First-principles data

[LAK with a full core hole on r2SCAN geometries] a-InGaZnO4 (cooling rate 270 K/ps), random O atom, no defects introduced (remark: such values missed their lab check; a learned potential made the glass): ⟨E_onset⟩ of the O K edge (mean of 64 sites, σ_abs = 0.25 Mb, broadening 1 eV, aligned to exp. ZnO peak) = 531.93 eV, lower end of the range of oxygen K-edge onsets across 64 sites (defined at 0.25 Mb, 1 eV spectral broadening, energy axis calibrated with the measured ZnO peak) = 530.57 eV, maximum O K-edge absorption onset over 64 sites (cross-section threshold 0.25 Mb, 1 eV broadening, calibrated to the measured ZnO peak) = 532.70 eV, site-to-site variation in the oxygen K-edge onset (1σ, 64 sites) = 0.46 eV, photon energy at which the O K-edge cross-section first reaches 0.25 Mb, averaged over the 3 sites bonded to 2 Ga and 1 Zn (1 eV broadening, calibrated to the measured ZnO peak) = 532.40 eV, onset energy E_onset of the O K absorption edge at 0.25 Mb (average of the 4 sites with a first coordination shell of 3 Ga, 1 eV broadening, calibrated against the measured ZnO peak) = 532.50 eV
[PBEsol on HSE06 geometries] hexagonal La2O3 [P-3m1], Sr on La's site next to a vacancy of O, charge 0, spin 1/2, on the O site with 6 La at a mean 2.73 Å, about Cs symmetry, nucleus: La with 7 O at 2.35 to 2.73 Å, 3.82 Å from the atom with the most spin, mean of 2 alike: N↑ − N↓ in the atom's Voronoi cell = 0.001 electrons
[PBEsol on r2SCAN+rVV10 geometries] rutile-type TiO2 with 1 Be and 1 W substituted on the Ti sublattice per 16-formula-unit cell, most stable configuration found, cell and ions fully relaxed, P1 symmetry, ideal rutile axes (a ≤ b) (remark: not checked against measurements; the rutile cell is partly reconstructed; the rutile cell can't hold a distortion that may lower it): average beryllium Born charge along a = 2.26 e, site-averaged b-axis Born effective charge of beryllium = 1.88 e, mean Z*_cc(Be) = 2.71 e, average oxygen Born charge along a = -2.91 e, site-averaged b-axis Born effective charge of oxygen = -2.97 e, mean Z*_cc(O) = -3.42 e
[HSE06 on r2SCAN geometries] gallium zinc oxide (amorphous, 1 Ga per 2 Zn), O atom (neighbours Zn at 1.93 Å (which has 2 O), Zn at 1.94 Å (4 O), Ga at 2.04 Å (4 O), Zn at 2.14 Å (4 O); 2.66 Å from the defect) at an O vacancy holding one H (charge 0; as H on metal; the missing O was bonded to 1 Ga and 3 Zn; nearest metals Ga at 2.0 Å, Zn at 2.0 Å, Zn at 2.5 Å, Zn at 2.5 Å and Zn at 2.8 Å) (remark: not checked against measurements; a learned potential made the glass; this form is never the stable one in HSE06): isotropic hyperfine interaction constant of the ¹⁷O nucleus = -23.1 MHz, principal ¹⁷O hyperfine coupling constant of smallest magnitude = -14.5 MHz, intermediate-magnitude ¹⁷O A-tensor principal component = -14.9 MHz, principal ¹⁷O hyperfine coupling constant of largest magnitude = -40.1 MHz
[RPBE] H diffusion along the coincidence interface of Mo(110) with bcc Ta(110), 9:8 coincidence cell, rotation angle 19.5°, Ta strained by 1.1% and 1.1% (remark: the same calculation in r2SCAN missed its lab check; an idealized interface; the defect probably lies lower away from the interface; an atom of the conductor has entered the other material): energy difference between interstitial H and the most stable state of H there = 0.00 eV
[RPBE ΔSCF on r2SCAN+rVV10 geometries] Cu(111) (clean surface), C atom (bonded to O and Co, and to Cu of the surface; one of 4 alike) of intact adsorbed dicobalt hexacarbonyl tert-butylacetylene, 0.67 nm⁻² coverage (remark: its lab check passed, but had no case like this; partly dissociated, with a bond stretched by over 18%): C 1s core-level binding energy (CLBE, Fermi-level reference, aligned to one measured peak) = 285.80 eV
[PBEsol] (101)-oriented alpha-cristobalite SiO2 with 4.9 Q3 Si-OH surface sites per nm², band of the O-H stretch of hydrogen-bonded OH bonded to Si (the lower in wavenumber of 2 such; one mode per cell) at the reacting site after the step O-SiMe3* + SiH2(NEt2)2 → O-SiH2(NEt2)* + SiMe3(NEt2) (earlier: SiMe3(NMe2) binds at O-H and loses NMe2 as HNMe2), 1.6 nm² surface cell (remark: not checked against measurements; the product may have lower forms; rough, from few k-points): per-cell infrared absorption intensity summed over x and y in the surface plane = 1700 km/mol
[r2SCAN ΔSCF on r2SCAN+rVV10 geometries] amorphous Al2O3 bearing 7.2 OH groups per square nanometer, C atom (in a molecule with no bond to the surface; bonded to 2 H and 2 C; one of 2 alike) of intact adsorbed tricarbonyl(1,3-cyclohexadiene)ruthenium, 0.90 nm⁻² coverage (remark: its lab check passed, but had no case like this; one small patch, and a learned potential made the glass; the surface is metastable, as it has a lower form): C 1s BE (vs. E_vac of the adsorbate-free surface, one-point calibration to experiment) = 289.96 eV
[LDA] a bilayer of GaSe-type GaInTe2 (Te-Ga-In-Te from the bottom) on GaSe-type GaInTe2 (Te-In-Ga-Te from the bottom) sliding from AbbA BccB to AbbA CaaC stacking, sites lettered from the bottom, anions in capitals (remark: the same calculation in r2SCAN+rVV10 missed its lab check): shear domain wall thickness in the FK model = 3.15 nm
[r2SCAN+rVV10//rev-vdW-DF2] reaction AlH(Me-amd)* → Al(Me-amd)* + H* on Al-terminated Ni2Al3(10-11), Me-amd: N,N'-dimethylacetamidinate (remark: this method puts whole depositions too far uphill): energy change of the surface reaction, each species adsorbed on its own = 0.14 eV
[r²SCAN] amorphous In-Ga-Zn-O (In:Ga:Zn = 2:3:1), O atom (bonded to 1 In and 2 Ga; 3.70 Å from the defect) at an O vacancy (charge 0; the missing O was bonded to 2 In and 1 Ga; nearest metals Ga at 1.5 Å, In at 2.4 Å, In at 2.5 Å, Zn at 2.9 Å and Ga at 2.9 Å) (remark: not checked against measurements; a learned potential made the glass; with the core hole its sign may differ): ΔE_B(O 1s, initial state) with respect to the pristine-film O average = -0.30 eV, initial-state contribution to the O 1s binding energy shift, referenced to the same atom with no defect present = 0.06 eV
[r2SCAN+rVV10//rev-vdW-DF2] the reaction Rh(CH2CHCH2)(CO)2* → Rh(CH2CHCH)(CO)2* + H* on Rh(211) precovered with 7.5 CO per nm², 1.07 nm² cell (remark: the same calculation in rev-vdW-DF2 missed its lab check on clean surfaces' barriers; the layer rearranges into a higher form than its reference, and a lower one may exist; the barrier may be too high, as the path starts above the reactants' lowest state; the slab's lower magnetic state isn't used): reaction barrier measured from the adsorbed reactant = 0.88 eV